First-principles data

compound  symmetry  system  theory  result  expt.
rutile SnO2  P42/mnm  +1.5% biaxial strain in the (110) plane  LDA  lowest optical phonon at the zone centre (negative if imaginary) 67.01 cm⁻¹  -
Mo1 P2 V1  P3m1  -  PET-OMat-S (machine-learned potential)  lowest optical phonon at the zone centre (negative if imaginary) 130.2 cm⁻¹  -
S3 Se5 Sn4  P3m1  -  LDA  lowest optical phonon at the zone centre (negative if imaginary) -38.80 cm⁻¹  -
cubic Ag₂O  -  +1.6% biaxial strain in the (001) plane  MACE-MPA-0+D3(BJ) (machine-learned potential)  lowest optical phonon at the zone centre (negative if imaginary) 23.17 cm⁻¹  -
Ga  Cmce  +2.4% biaxial strain in the (100) plane  SevenNet-l3i5 (machine-learned potential)  lowest optical phonon at the zone centre (negative if imaginary) 50.26 cm⁻¹  -
Cu2 In1 O4 Sc1  P-3m1  on the lattice of Cu2InAlO4  PBEsol  lowest optical phonon at the zone centre (negative if imaginary) 26.39 cm⁻¹  -
Mg1 N2 Sn1  P3m1  -3% biaxial strain in the (0001) plane, other dimensions held  MACE-MPA-0+D3(BJ) (machine-learned potential)  lowest optical phonon at the zone centre (negative if imaginary) 116.0 cm⁻¹  -
V2W3N5  P-6m2  -  PET-MAD-S 1.6 (machine-learned potential)  lowest optical phonon at the zone centre (negative if imaginary) 68.61 cm⁻¹  -
BaTiO3  Amm2  -1.6% biaxial strain in the (001) plane  PBEsol  lowest optical phonon at the zone centre (negative if imaginary) 158.1 cm⁻¹; mean electronic relative permittivity 6.180; long-wavelength refractive index (mean over directions) 2.486  unstrained BaTiO3 (P4mm): electronic permittivity 5.4; unstrained BaTiO3 (orthorhombic, Amm2): refractive index 2.395 (at 589 nm, least principal value)
C1 N2 Ta1 V2  P3m1  -  MACE-MPA-0 (machine-learned potential)  lowest optical phonon at the zone centre (negative if imaginary) 105.3 cm⁻¹  -
Au1 Na3 O1  Pm-3m  -  SevenNet-0 (machine-learned potential)  lowest optical phonon at the zone centre (negative if imaginary) 87.08 cm⁻¹  -
α-GaN  -  +4.5% biaxial strain in the (0001) plane, other dimensions held  PBE  lowest optical phonon at the zone centre (negative if imaginary) 136.9 cm⁻¹  -
NaLi3H8N4  C2  at 3 GPa  PBEsol  lowest optical phonon at the zone centre (negative if imaginary) -37.62 cm⁻¹  -
Co3 Fe4 Ni1  Cmmm  -  MEAM (force field)  lowest optical phonon at the zone centre (negative if imaginary) 121.2 cm⁻¹  -
C1 Hf1 N2 Zr2  P3m1  -  PET-OMAD-S (machine-learned potential)  lowest optical phonon at the zone centre (negative if imaginary) 123.2 cm⁻¹  -
L12 Pt3Zn  Pm-3m  -  CHGNet 0.3.0 (machine-learned potential)  lowest optical phonon at the zone centre (negative if imaginary) 65.18 cm⁻¹  -
Co3 Rh1  P2₁/m  -  SevenNet-l3i5 (machine-learned potential)  lowest optical phonon at the zone centre (negative if imaginary) 94.12 cm⁻¹  -
cubic Cs₃Sb  -  +2.4% uniaxial strain along [110]  PBEsol  lowest optical phonon at the zone centre (negative if imaginary) 36.08 cm⁻¹  -
In4 S1 Se3  Cm  -  PET-OMat-S+D3(BJ) (machine-learned potential)  lowest optical phonon at the zone centre (negative if imaginary) 40.15 cm⁻¹  -
Bi1 Cl4 Cu1  C2/m  -  PET-OMat-S+D3(BJ) (machine-learned potential)  lowest optical phonon at the zone centre (negative if imaginary) -85.22 cm⁻¹  -
BCT-ZnO  -  -  PBE  lowest optical phonon at the zone centre (negative if imaginary) 54.38 cm⁻¹  -
delafossite CuRhO2  R-3m  +1.5% biaxial strain in the (0001) plane  SevenNet-0 (machine-learned potential)  lowest optical phonon at the zone centre (negative if imaginary) 96.49 cm⁻¹  -
Ge1 P1 Te2 Ti1  -  nanosheet, +2% biaxial strain in its plane  rev-vdW-DF2  lowest optical phonon at the zone centre (negative if imaginary) 31.13 cm⁻¹  -
Cd2 Se1 Te2 Zn1  P3m1  -  PET-OMAD-S (machine-learned potential)  lowest optical phonon at the zone centre (negative if imaginary) 29.77 cm⁻¹  -